Computed values

* dried a-SiO₂ with strained, exposed Si atoms and 1.4 free OH groups per nm², C atom (bonded to 3 H and N; one of 2 alike) of intact adsorbed HNMe2, surface coverage 0.69 nm⁻²: r2SCAN ΔSCF on r2SCAN+rVV10 geometries (remark: not checked against measurements; one small patch, and a learned potential made the glass; the surface is metastable, as it has a lower form) core-level C 1s binding-energy shift (relative to C bonded to 3 H and N in gaseous HNMe2) 1.14 eV, initial-state part of the C 1s shift (relative to C bonded to 3 H and N in gaseous HNMe2) 1.98 eV, final-state (screening) part of the C 1s shift (relative to C bonded to 3 H and N in gaseous HNMe2) -0.84 eV
* OH-terminated m-HfO₂(001) (7.6 bridging OH nm⁻²), C atom (in C9H24HfN3; bonded to 3 H and N; one of 3 alike) of the adsorbed product of the step O-H* + Hf(NEtMe)4 → O-Hf(NEtMe)3* + HNEtMe, surface coverage 0.95 nm⁻²: r2SCAN ΔSCF on r2SCAN+rVV10 geometries (remark: not checked against measurements; the product may have lower forms) C 1s BE shift with respect to C attached to 3 H and one N in gas-phase tetrakis(ethylmethylamino)hafnium -0.64 eV, carbon 1s chemical shift (initial-state part only) vs. C bonded to 3 H and N in gas-phase tetrakis(ethylmethylamino)hafnium 0.47 eV, screening contribution to the C 1s binding energy shift with respect to C bound to 3 H and N in gaseous TEMAH -1.11 eV